* m-hafnia, Ir in an interstitial position, total magnetic moment 1 μB for q = 0 and 0 μB for q = -1, metastable configuration at q = -1: DD-r2SCAN (remark: one charge is never the lowest (negative U); such barriers missed their lab check, and real ones can be far lower) Marcus barrier for electron capture in charge state 0 0.07 eV